Compound; Case; Method; Remark; Result
a-In–Ga–Zn–O with cation ratio In:Ga:Zn = 3:1:1; "O atom (bonded to 3 In; to 3 In and 1 Ga without the defect; 1.75 Å from the defect) at interstitial H (charge -1; as a hydroxyl; nearest metals Ga at 2.5 Å, In at 2.7 Å, In at 3.0 Å, In at 3.0 Å and In at 3.3 Å)"; LAK on r²SCAN geometries; "such values missed their lab check; a learned potential made the glass; it may ionize in a larger cell; metals trap two of the electrons, and in HSE06 such forms are almost never as stable as charge +1; includes a lasting rearrangement of the glass"; electric quadrupole coupling constant C_Q of the O-17 nucleus 3.14 MHz
amorphous InGaZnO4 generated with a cooling rate of 270 K/ps; "O atom (neighbours Ga at 1.78 Å (which has 4 O), Ga at 1.79 Å (4 O); 3.39 Å from the defect) at interstitial H (charge -1; as H on metal; nearest metals Zn at 1.6 Å, Zn at 1.8 Å, In at 2.7 Å, Zn at 3.2 Å and Zn at 3.6 Å)"; LAK on r²SCAN geometries; "such values missed their lab check; a learned potential made the glass; the structure isn't a minimum in HSE06; usually not the lowest form at this charge"; "electric quadrupole coupling constant C_Q of the O-17 nucleus -5.32 MHz; EFG asymmetry parameter η 0.50"
amorphous ternary oxide containing indium and gallium in a mole ratio of 1 to 1; O atom (bonded to 3 Ga at 1.83 to 1.96 Å), quenched structure 3, no defects; r²SCAN with semicore states; "such values missed their lab check; a learned potential made the glass"; electric quadrupole coupling constant C_Q of the O-17 nucleus 5.95 MHz
In2O3 (amorphous); "O atom (bonded to 4 In; 3.00 Å from the defect) at interstitial H (charge -1; as H on metal; nearest metals In at 1.7 Å, In at 2.0 Å, In at 3.0 Å, In at 3.1 Å and In at 3.1 Å)"; r²SCAN; "such values missed their lab check; a learned potential made the glass; usually not the lowest form at this charge; includes a lasting rearrangement of the glass"; "electric quadrupole coupling constant C_Q of the O-17 nucleus -4.09 MHz; EFG asymmetry parameter η 0.69"
a-In–Ga–Zn–O with cation ratio In:Ga:Zn = 5:1:6; "O atom (bonded to 2 In, 1 Ga and 1 Zn; 3.06 Å from the defect) at an O vacancy holding one H (charge +1; as H on metal; the missing O was bonded to 3 In; nearest metals In at 2.1 Å, In at 2.3 Å, In at 2.6 Å, In at 2.9 Å and In at 3.3 Å)"; r²SCAN; "such values missed their lab check; a learned potential made the glass"; "electric quadrupole coupling constant C_Q of the O-17 nucleus -1.25 MHz; EFG asymmetry parameter η 0.63"
a-In–Ga–Zn–O with cation ratio In:Ga:Zn = 2:1:3; O atom (bonded to 3 In and 1 Zn at 1.94 to 2.38 Å), quenched structure 2, no defects; r²SCAN with semicore states; "such values missed their lab check; a learned potential made the glass"; electric quadrupole coupling constant C_Q of the O-17 nucleus 4.55 MHz
a-In–Ga–Zn–O with cation ratio In:Ga:Zn = 5:1:3; O atom (bonded to 3 In and 1 Zn at 2.05 to 2.48 Å), quenched structure 4, no defects; r²SCAN; "such values missed their lab check; a learned potential made the glass"; "electric quadrupole coupling constant C_Q of the O-17 nucleus 2.36 MHz; EFG asymmetry parameter η 0.52"
amorphous ternary oxide containing indium and gallium in a mole ratio of 1 to 2; "O atom (bonded to 2 In and 1 Ga; 2.81 Å from the defect) at an O vacancy (charge 0; the missing O was bonded to 1 In and 2 Ga; nearest metals Ga at 1.6 Å, Ga at 1.8 Å, In at 2.2 Å, Ga at 3.2 Å and Ga at 3.5 Å)"; r²SCAN; "such values missed their lab check; a learned potential made the glass"; "electric quadrupole coupling constant C_Q of the O-17 nucleus 3.80 MHz; EFG asymmetry parameter η 0.26"